First-principles data

PBEsol ΔSCF on r2SCAN+rVV10 geometries predicts that a surface Zr atom (bonded to 6 O, and to O of the adsorbate; 1.1 Å below the adsorbate-free surface's top heavy atom) beside the adsorbed product of the step O-Hf(NMe2)3* + H2O → O-Hf(NMe2)2(OH)* + HNMe2 (earlier: Hf(NMe2)4 binds at O-H and loses NMe2 as HNMe2) on hydroxyl-covered monoclinic ZrO$_{2}$(001) with a bridging OH density of 7.5 × 10¹⁴ cm⁻² (coverage 0.93 per nm²) (remark: its lab check passed, but had no case like this; the product may have lower forms; less sure for a transition metal in a compound) has a Zr 3d5/2 core-level shift with respect to the substrate line of -0.06 eV.